DFT results

| formula | symmetry | theory | net magnetic moment μ [μB per atom] |
|---|---|---|---|
| Hf3Sc4S12 | C2/m | r²SCAN+D4 | 0.00 |